DFT results

r²SCAN run on Cu5GeP in P4/mmm finished: real dielectric function ε_1(633 nm) = -0.78, absorptive part ε_2 of the complex permittivity for 633 nm light = 8.8
r²SCAN run on HfTiMo14 in Cmmm finished: real dielectric function ε_1(633 nm) = -2.9, absorptive part ε_2 of the complex permittivity for 633 nm light = 30
r2SCAN+U run on CsNa2CeI6 in R3 finished: formation energy per atom = -1.63 eV/atom
r²SCAN run on Gd5Mg3 in P4/mmm finished: total magnetic moment per atom = 5.03 μB per atom